Simulation summary

Within PBE+D3(BJ), the (100) surface of BAl2P2As in Imm2 (9.2 Å film) (remark: doubtful: it includes the strain energy of another functional's geometry) is found to have a surface energy of 1.1 J/m².

The (11-20) surface of ZrTi2 in P-6m2 (7.0 Å film) was studied in LDA (remark: doubtful: it includes the strain energy of another functional's geometry), where its surface energy equals 2.1 J/m².

The (11-20) surface plane of ordered Hg0.5Zn0.5Te in R3m, #160 (4.4 Å film) was studied in r²SCAN+D4 (remark: doubtful: it includes the strain energy of another functional's geometry), where its surface energy equals 0.2 J/m².

Within PBE, the (001) surface plane of pseudobrookite ferric titanate (5.1 Å film) (remark: not the ground state) is found to have a surface energy of 0.6 J/m².

Within PBEsol, the (111) surface plane of Nb (niobium) in Im-3m, #229 (13.2 Å film) is found to have a surface energy of 2.7 J/m². Measurements on Nb (Im-3m) find a mean surface energy of 2.1 J/m² (high temperature, near melting point).

Within SevenNet-0 (machine-learned potential), the (001) surface of beta-FeB in Pnma (8.0 Å film) is found to have a surface energy of 2.4 J/m².

The (100) surface plane of SnNi2Sc2 in P4/mbm, #127 (7.1 Å film) was studied in PBE, where its surface energy equals 1.4 J/m².

Within PBE, the (010) surface plane of Ag2Na3Cl5 in Immm, #71 (5.5 Å film) (remark: doubtful: it includes the strain energy of another functional's geometry) is found to have a surface energy of 0.1 J/m².

The (11-20) surface plane of wurtzite mercury sulfide (6.2 Å film) was studied in PBE (remark: doubtful: it includes the strain energy of another functional's geometry), where its surface energy equals 0.1 J/m².

Within LDA, the (110) surface of CoNiGeSi in Pmm2 (6.7 Å film) (remark: doubtful: it includes the strain energy of another functional's geometry) is found to have a surface energy of 1.4 J/m².

The (001) surface of BaTeO3 in P21/m (13.5 Å film) was studied in SCAN (remark: doubtful: it includes the strain energy of another functional's geometry), where its surface energy equals 0.2 J/m².

The (010) surface plane of IrRhO4 in Cmmm, #65 (12.7 Å film) was studied in PBE (remark: doubtful: it includes the strain energy of another functional's geometry), where its surface energy equals 1.1 J/m².

The (110) surface plane of Li2ClF in P4/mmm, #123 (16.5 Å film) was studied in r²SCAN+D3(BJ), where its surface energy equals -0.1 J/m².

The (11-20) surface plane of AlAg in P-6m2, #187 (7.4 Å film) was studied in EAM (force field), where its surface energy equals 1.1 J/m².

The (0001) surface of Zr3Al in P63/mmc (5.0 Å film) was studied in PBEsol, where its surface energy equals 1.8 J/m².

Within SevenNet-0 (machine-learned potential), the (100) surface plane of ordered Sn0.5Si0.5O2 in P-42_1m, #113 (6.8 Å film) is found to have a surface energy of 0.7 J/m².

Within LDA, the (0001) surface of D019 Ti3Ga in P63/mmc (20.7 Å film) (remark: doubtful: it includes the strain energy of another functional's geometry) is found to have a surface energy of 2.2 J/m².

The (110) surface plane of CuNiIrRu in Pmm2, #25 (6.5 Å film) was studied in LDA (remark: doubtful: it includes the strain energy of another functional's geometry), where its surface energy equals 2.9 J/m².

The (110) surface plane of ordered Hf0.5Ti0.5N in P4/mmm, #123 (6.5 Å film) was studied in PBE (remark: doubtful: it includes the strain energy of another functional's geometry), where its surface energy equals 1.3 J/m².

Within r2SCAN, the (111) surface plane of fcc ruthenium (8.8 Å film) (remark: doubtful: it includes the strain energy of another functional's geometry) is found to have a surface energy of 2.6 J/m².

Within PBE, the (010) surface of GeSnO4 in Cmmm (13.1 Å film) (remark: doubtful: it includes the strain energy of another functional's geometry) is found to have a surface energy of 0.9 J/m².

The (11-20) surface of Cd2NF in R-3m (3.5 Å film) was studied in PBEsol, where its surface energy equals 0.9 J/m².

Within PBEsol, the (110) surface plane of CsCl-type FeCo (15.8 Å film) is found to have a surface energy of 2.6 J/m².

Within PBE, the (001) surface plane of B1 lutetium nitride (9.5 Å film) is found to have a surface energy of 1.2 J/m².

The (001) surface of rock-salt ScS in Fm-3m (12.9 Å film) was studied in PET-OMAD-S (machine-learned potential), where its surface energy equals 0.6 J/m².

The (100) surface of KLaC2O6 in Pmn21 (10.2 Å film) was studied in SevenNet-0 (machine-learned potential), where its surface energy equals 0.6 J/m².

Within PBEsol, the (100) surface plane of Hf3Ge2 in P4/mbm, #127 (10.6 Å film) is found to have a surface energy of 2.4 J/m².

Within rev-vdW-DF2, the (110) surface of WGeSi in I4mm (9.2 Å film) is found to have a surface energy of 2.2 J/m².

The (11-20) surface plane of ZrCaSb2 in R-3m, #166 (6.3 Å film) was studied in SevenNet-0 (machine-learned potential), where its surface energy equals 0.8 J/m².

Within r2SCAN, the (100) surface of PbCaH4 in Pmn21 (7.2 Å film) is found to have a surface energy of 0.3 J/m².

The (010) surface of InAlO3 in Cc (12.1 Å film) was studied in PBEsol, where its surface energy equals 1.3 J/m².

Within PET-MAD-S 1.6 (machine-learned potential), the (001) surface plane of VZrP in Pnma, #62 (11.7 Å film) is found to have a surface energy of 2.4 J/m².